Calculated properties

Task: estimate the r2SCAN+rVV10 result for CdBeBr4 (P-42c).
Answer: mean Cd Bader volume 20.9 Å3, mean Be Bader volume 2.1 Å3 and mean Br Bader volume 38.2 Å3

Task: estimate the r2SCAN+rVV10 result for C2H6BaN4O5 (P21/c).
Answer: mean Ba Bader volume 24.0 Å3, mean C Bader volume 5.7 Å3, mean O Bader volume 17.0 Å3, mean N Bader volume 13.3 Å3 and mean H Bader volume 1.9 Å3

Task: estimate the r2SCAN+rVV10 result for monoclinic Ga2AlTe3 (C2/m).
Answer: mean Ga Bader volume 21.3 Å3, mean Al Bader volume 9.2 Å3 and mean Te Bader volume 44.4 Å3

Q: What does DFT (r2SCAN) give for orthorhombic Ti5TaRh6 (Immm)?
A: The mean Ti Bader volume is 9.4 Å3, the mean Ta Bader volume is 15.3 Å3 and the mean Rh Bader volume is 19.2 Å3.

Q: What does DFT (r2SCAN) give for Pt2ZrGe (Cmcm)?
A: The mean Pt Bader volume is 20.4 Å3, the mean Zr Bader volume is 13.3 Å3 and the mean Ge Bader volume is 13.3 Å3.

Q: What does DFT (r2SCAN) give for monoclinic Rh6PtGa (C2/m)?
A: The mean Rh Bader volume is 14.1 Å3, the mean Pt Bader volume is 15.8 Å3 and the mean Ga Bader volume is 10.8 Å3.

Q: What does DFT (r2SCAN) give for hexagonal La10Sn3Bi3 (P-62m)?
A: The mean La Bader volume is 29.5 Å3, the mean Sn Bader volume is 43.6 Å3 and the mean Bi Bader volume is 43.5 Å3.

Task: estimate the r2SCAN+rVV10 result for Rb5PtO2Se (P4/mmm).
Answer: mean Rb Bader volume 28.6 Å3, mean Pt Bader volume 39.9 Å3, mean O Bader volume 15.2 Å3 and mean Se Bader volume 53.6 Å3

Q: What does DFT (r2SCAN) give for orthorhombic Pb3TiO6 (Cmc2_1)?
A: The mean Pb Bader volume is 19.2 Å3, the mean Ti Bader volume is 8.4 Å3 and the mean O Bader volume is 14.8 Å3.

Q: What does DFT (r2SCAN) give for Cs3CdH5 (I4/mcm)?
A: The mean Cs Bader volume is 40.0 Å3, the mean Cd Bader volume is 25.1 Å3 and the mean H Bader volume is 15.5 Å3.

Q: What does r2SCAN+rVV10 give for orthorhombic CsTl3Br4 (Cmmm)?
A: The mean Cs Bader volume is 38.2 Å3, the mean Tl Bader volume is 34.2 Å3 and the mean Br Bader volume is 41.5 Å3.

Task: estimate the DFT (r2SCAN) result for cubic CmPd3 (Pm-3m).
Answer: ⟨V_Bader⟩(Cm) 17.2 Å3 and mean Pd Bader volume 17.9 Å3

Task: estimate the DFT (r2SCAN) result for orthorhombic ScSn (Pnma).
Answer: mean Sc Bader volume 13.4 Å3 and mean Sn Bader volume 34.1 Å3

Q: What does DFT (r2SCAN) give for LaMgPt4Al2 (R-3m)?
A: The mean La Bader volume is 21.4 Å3, the mean Mg Bader volume is 4.6 Å3, the mean Pt Bader volume is 26.1 Å3 and the mean Al Bader volume is 6.3 Å3.

Q: What does DFT (r2SCAN) give for monoclinic Pt2Au2Zn3 (C2/m)?
A: The mean Pt Bader volume is 19.9 Å3, the mean Au Bader volume is 19.6 Å3 and the mean Zn Bader volume is 11.2 Å3.

Task: estimate the r2SCAN+rVV10 result for orthorhombic Cs2PtVS4 (Fddd).
Answer: mean Cs Bader volume 36.7 Å3, mean Pt Bader volume 23.1 Å3, mean V Bader volume 9.7 Å3 and mean S Bader volume 30.3 Å3